Simulation summary

r2SCAN+rVV10 predicts that ordered Cd0.375Zn0.625Br2 (C2) has a volume per atom of 30.1 Å³ per atom.

r2SCAN gives the thallium tantalum oxide TlTaO3 (Fd-3m) a volume per atom of 15.2 Å³ per atom.